Computed values

Calculations on a (10$\bar{1}$0)-oriented surface of hexagonal Ta$_2$NbN$_3$ (space group P$\bar{6}$2m) (18.0 Å film) with optB88-vdW yield a computed band-gap energy of 0.00 eV.